Simulation summary

Crystal & System & Functional & Remark & Result \\
\hline
(-111) surface of monoclinic HfO2, hydroxylated with 2.3 terminal and 2.3 bridging OH per nm² & reaction O-H* + SiH4 → O-SiH3* + H2 (first ligand exchange), calculated in a cell of 1.31 square nanometers & transition-state theory on r²SCAN+rVV10 & this method missed its lab check on barriers; the saddle may be that of another motion & log10 of the barrier-crossing rate in s⁻¹ per vacant site from the gas phase at 100 °C and 1 Torr -0.1; log10 of the barrier-crossing rate in s⁻¹ per vacant site from the gas phase at 200 °C and 1 Torr 0.2; log10 of the barrier-crossing rate in s⁻¹ per vacant site from the gas phase at 300 °C and 1 Torr 0.3; log10 of the barrier-crossing rate in s⁻¹ per vacant site from the gas phase at 400 °C and 1 Torr 0.5; log_10 k(100 °C) for barrier crossing by the adsorbed reactant (k in s⁻¹) 6.3; log_10 k(200 °C) for barrier crossing by the adsorbed reactant (k in s⁻¹) 7.7 \\
amorphous indium zinc oxide with an atomic In:Zn ratio of 2:1 & Zn atom (bonded to 4 O; 3.02 Å from the defect) at an O vacancy (charge +2; the missing O was bonded to 3 In; nearest metals In at 2.1 Å, In at 2.5 Å, In at 2.8 Å, Zn at 3.0 Å and Zn at 3.3 Å) & r2SCAN & such values missed their lab check; a learned potential made the glass; includes a lasting rearrangement of the glass & QCC C_Q for Zn-67 31.8 MHz; electric field gradient asymmetry parameter 0.28 \\
rocksalt MgO & nitrogen-nitrogen pair (N_{O}–N_{O}), charge +3, spin 1/2, about C2v symmetry, nucleus: N with 1 N at 1.19 Å and 4 Mg at 1.98 to 2.51 Å, part of the defect, 1.19 Å from the atom with the most spin & DD-PBE0 on HSE06 geometries & - & isotropic hyperfine parameter A_iso of ¹⁴N 9.10 MHz; nitrogen-14 anisotropic hyperfine parameter (A∥ − a)/2 25.7 MHz; e²Qq/h (¹⁴N) 6.51 MHz; Voronoi spin population of the atom 0.387 electrons \\
gaseous IrCp(C2H4)2 & name: (cyclopentadienyl)bis(ethylene)iridium & binary-encounter-Bethe (BEB) theory on G0W0 levels//ωB97X-D3(BJ) & not checked against measurements & total ionisation cross section σ_ion for 50 eV electrons 31.3 Å²; total ionisation cross section σ_ion for 70 eV electrons 32.4 Å²; total ionisation cross section σ_ion for 100 eV electrons 31.1 Å²; total ionisation cross section σ_ion for 200 eV electrons 24.3 Å²; total ionisation cross section σ_ion for 500 eV electrons 14.1 Å²; total ionisation cross section σ_ion for 1000 eV electrons 8.53 Å² \\
one adsorbed S atom on an W(110) substrate & - & r²SCAN+rVV10 & - & adatom–W bond length (shortest) at the most stable site 2.39 Å; height above the topmost atom of the clean surface at the most stable adsorption site 1.72 Å; Bader charge at the most stable site -0.91 e; abs(ms) of the adatom from Hirshfeld partitioning, lowest-energy adsorption site 0.00 Bohr magnetons \\
hydroxylated (0001) surface of wurtzite ZnO with 5.6 bridging OH groups per nm² & band of the Zn-O stretch of OH bonded to Mo and Zn (one mode per cell) at the reacting site after the step O-H* + MoO2Cl2 → O-MoO2Cl* + HCl, cell covering 1.1 square nanometres & PBEsol & such values missed their lab check in r2SCAN+rVV10; the slab has an unscreened polarization field; the product may have lower forms & harmonic frequency 347 cm^-1 \\
SiHCl3 adsorbed on Ru/Si-terminated CsCl-type RuSi(110) precovered with 3.1 PF3 per nm² & 0.97 nm² of surface per periodic cell & RPBE//rev-vdW-DF2 & the same calculation in rev-vdW-DF2 missed its lab check on clean surfaces & adsorption energy E_ads (negative = bound) 0.32 eV \\
amorphous gallium zinc oxide with an atomic Ga:Zn ratio of 5:1 & O atom (bonded to 3 Ga and 1 Zn; 3.88 Å from the defect) at an O vacancy (charge +2; the missing O was bonded to 2 Ga and 2 Zn; nearest metals Ga at 2.2 Å, Ga at 2.4 Å, Zn at 2.5 Å, Zn at 2.8 Å and Ga at 3.4 Å) & r2SCAN & such values missed their lab check; a learned potential made the glass & C_Q(¹⁷O) 4.23 MHz; electric field gradient asymmetry parameter 0.53 \\